DFT results

With ωB97M(2) with measured sublimation enthalpies and rev-vdW-DF2's formation energy of the solid, we obtain for the reaction Ti(C6H6)2(g) + 3 AlH3(N(CH3)3)(g) → Al3Ti(s) + C6H6(g) + 3 N(CH3)3(g) + 9/4 C2H4(g) + 3/2 CH4(g) (remark: the same calculation in ωB97M-V missed its lab check) an enthalpy of reaction at 298 K of -1.96 eV.
With PBEsol, we obtain for randomly placed N atoms on C sites in TiC (Fm3̄m) (c = 5.8/100 per lattice site, or 12% relative to C sites only) a DOS at E_F of 0.20 states/(eV atom).
Calculations on one Cu atom on free-standing monolayer 1H-WSe2 with a vacancy of one W and all its six Se neighbours (where it lands) with r²SCAN+rVV10 (remark: this method missed its lab check) yield a distance from the sheet's mid-plane of 0.00 Å.
With r2SCAN, we obtain for the bcc W(110)/fcc Cu(111) interface with 3 O atoms/nm² (lower crystal first, 14:18 ratio of surface cells, max. strain 1.3%, 6° between close-packed directions of adjacent crystals) (remark: an idealized interface) an electrons lost per unit area by the O (Bader analysis, negative if gained) of -3.5 e/nm².
With HSE06 on r²SCAN geometries, we obtain for an O atom (neighbours Zn at 1.90 Å (which has 3 O), In at 2.09 Å (6 O), Zn at 2.10 Å (4 O), In at 2.47 Å (5 O); 3.44 Å from the defect) at an O vacancy (charge +1; the missing O was bonded to 1 In and 3 Zn; nearest metals In at 2.1 Å, Zn at 2.1 Å, Zn at 2.4 Å, Zn at 3.0 Å and Zn at 3.1 Å) in low-density amorphous structure of InGaZnO₄ at 4.75 grams per cubic centimetre (remark: not checked against measurements; a learned potential made the glass; it may ionize in a larger cell; this form is never the stable one in HSE06) an oxygen-17 isotropic hyperfine coupling (HFC) of -62.7 MHz, a ¹⁷O hyperfine coupling A_xx (smallest-magnitude principal value) of -54.2 MHz, a ¹⁷O hyperfine tensor eigenvalue of second-largest magnitude of -54.3 MHz and a largest-magnitude principal value of the ¹⁷O hyperfine tensor of -79.7 MHz.
Calculations on the gas-phase reaction Si(CH3)2(N(CH3)2)2 + SiH3NHSiH3 → Si(CH3)2(N(CH3)2)(N(SiH3)2) + HN(CH3)2 (second reactant: a molecular model of an imide bridge; surface modeled: silicon nitride) with transition-state theory with Eckart tunneling on ωB97M-V//ωB97X-D3(BJ) (remark: not checked against measurements) yield a log10 of the fraction of collisions leading to reaction at 100 °C (high-pressure limit) of -22.7, a log10 of the fraction of collisions leading to reaction at 200 °C (high-pressure limit) of -19.5, a log10 of the fraction of collisions leading to reaction at 300 °C (high-pressure limit) of -17.4 and a log10 of the fraction of collisions leading to reaction at 400 °C (high-pressure limit) of -15.9.
Calculations on a Si dangling bond (backed by three Si, a model of the Pb1 centre) near the interface of SiO2 on Si(001) (0.6 Å into the Si from interface 2, total charge 0, reaction: Si-H + HF → Si-F + H2) with HSE06 (remark: one path at one site in one model; the products have a lower arrangement; not checked against measurements) yield an E_FS relative to isolated neutral passivated site + HF(g) of -0.30 eV.
With rev-vdW-DF2, we obtain for SiF₃(ads) on Si-terminated t-MoSi₂(112) with preadsorbed Si (7.3 nm⁻²) (slab area 1.24 × 10⁻¹⁴ cm² per cell) (remark: the surface itself rearranges; the layer rearranges into a lower form than its reference; the search may have missed a lower arrangement of the layer) a shortest adsorbate-surface Si-Si bond length of 2.33 Å and a F–Si bond length in the adsorbate of 1.60 Å.
Calculations on thermal ALD of TiSi2 on Si-terminated C54-TiSi2(111) from Ti(N(CH3)2)3Cp, then Si2H6 (doses: 10 Pa for 2 s then 100 Pa for 10 s, with 5 s purges) with a mean-field microkinetic model on RPBE//rev-vdW-DF2 (worse than guessing on published processes) (remark: this model missed its lab check; the model has no sink for the precursor's carbon, so any that stays limits growth; saturation is unsure, as dense layers rebuild the surface; no growth of TiSi2; that may be false, as this functional puts deposition too far uphill) yield a net Si GPC at 100 °C of 0.00 atoms/nm², a net Ti GPC at 100 °C of 0.00 atoms/nm², a net Si GPC at 200 °C of 0.00 atoms/nm², a net Ti GPC at 200 °C of 0.00 atoms/nm², a net Si GPC at 300 °C of 0.00 atoms/nm² and a net Ti GPC at 300 °C of 0.00 atoms/nm².
Calculations on randomly placed interstitial B atoms in Ir (Fm3̄m) (c = 2.9/100 per lattice site) with LDA on PBEsol geometries yield a DOS at E_F of 0.89 states/(eV atom).
With CCSD(T)//ωB97X-D3(BJ), we obtain for the gas-phase ligand exchange AlH(CH3)2 + BCl3 → AlH(CH3)Cl + BCl2CH3 (remark: not checked against measurements) a Δ_rH(298 K) of -110.6 kJ mol⁻¹.
With HISS, we obtain for oxygen-site sulfur in monoclinic ZrO₂ (P2₁/c) (at the O site with 3 Zr neighbors (average distance 2.09 Å), spin moment 1 μB in the +3 charge state and 0 μB in the +2 charge state, with the +2 charge state in a metastable structure) (remark: it has rearranged away from the named sites; one charge is never the lowest (negative U); the host also self-traps holes; such barriers missed their lab check, and real ones can be far lower) a height of the crossing point above the initial-state minimum in the configuration coordinate diagram, hole capture at q = +2 of 0.03 eV and a hole capture barrier from Marcus theory (initial charge state +2) of 0.02 eV.
Calculations on Ru(tmm)(CO)3 adsorbed on Ru/Si-terminated CsCl-type RuSi(110) precovered with 2.4 tmm per nm² (1.7 nm² cell, tmm: trimethylenemethane) with optB88-vdW//rev-vdW-DF2 (remark: the same calculation in rev-vdW-DF2 missed its lab check on clean surfaces) yield an adsorption energy (negative values indicate binding) of -0.76 eV and an E_ads − E_ads(clean surface), positive if weaker of -0.20 eV.
With harmonic transition-state theory on r²SCAN+rVV10//rev-vdW-DF2, we obtain for the step in which adsorbed Ru(CH₃)Cl₃ and adsorbed H react to give adsorbed RuCl₃ and adsorbed CH₄ on Ru(0001) (remark: the same calculation in rev-vdW-DF2 missed its lab check on barriers; the saddle is only one stage's, and another may be higher; DFT didn't follow the whole path) a log₁₀(k_1/s⁻¹), forward step, per site with θ = 1 for each adsorbed reactant, T = 200 °C of 5.0, a log₁₀(k_1/s⁻¹), forward step, per site with θ = 1 for each adsorbed reactant, T = 300 °C of 6.5, a log₁₀(k_1/s⁻¹), forward step, per site with θ = 1 for each adsorbed reactant, T = 400 °C of 7.5 and a log10 of the site-normalized backward rate constant in s⁻¹ at unit coverages, 300 °C of 10.5.
Calculations on Ga on Si's site next to interstitial Na in diamond cubic Si (Fd-3m) (charge 0, atom: Na with 1 Ga at 2.50 Å and 9 Si at 2.53 to 2.79 Å, part of the defect) with r²SCAN ΔSCF (remark: such values missed their lab check, which had only other elements; one k-point can split like atoms by about 0.3 eV) yield a ΔE_B(Na 1s) relative to Na_i (q = +1) of -0.51 eV, an initial-state term of ΔE_B(Na 1s) (reference: interstitial Na, defect charge +1) of -0.53 eV and a final-state component of the Na 1s CLS (vs. Na_i with q = +1) of 0.02 eV.
Calculations on HfCl4 adsorbed on bare Co(0001) surface (lateral cell area 0.84 nm², under 10 Pa of gas) with transition-state theory on r²SCAN+rVV10 yield a log₁₀ of the equilibrium fractional surface coverage of the undissociated molecule at 250 °C, reactions excluded of 0.0.